Crystal  Symmetry  System  Theory  Electron affinity [eV]
2H-LiNbS2  P63/mmc  (11-20)-oriented surface, 6.7 Å thick film  PBEsol  3.93